First-principles data

Q: What does PBEsol ΔSCF on r2SCAN+rVV10 geometries give for a C atom (in a molecule with no bond to the surface; bonded to 2 H, N and C; one of 3 alike) of intact adsorbed NEt3 on (101) face of alpha-cristobalite SiO₂ carrying 4.9 hydroxyls per square nanometre as single silanols (adsorbed at a surface density of 0.61 × 10¹⁴ per cm²) (remark: not checked against measurements)?
A: The core-level C 1s binding-energy shift (relative to C bonded to 2 H, N and C in gaseous NEt3) is 0.42 eV.